Calculated properties

| Compound | Case | Method | Remark | Result |
|---|---|---|---|---|
| Cp adsorbed on N/Ti-terminated TiN(100) | - | r2SCAN+rVV10//rev-vdW-DF2 | the same calculation in rev-vdW-DF2 missed its lab check | ΔE_form (ref. CH4(g) and H2(g)) 5.30 eV |
| HfO2 (amorphous, 6.7 surface OH per nm²) | Cl atom (in Cl2HHfO; bonded to Hf; one of 2 alike) of the adsorbed product of the step O-HfCl3* + H2O → O-HfCl2(OH)* + HCl (earlier: HfCl4 binds at O-H and loses Cl as HCl), coverage 0.84 per nm² | PBEsol ΔSCF on r2SCAN+rVV10 geometries | not checked against measurements; one small patch, and a learned potential made the glass; the product may have lower forms | Cl 2p3/2 binding energy minus that of Cl bonded to Hf in gaseous HfCl4 -2.81 eV |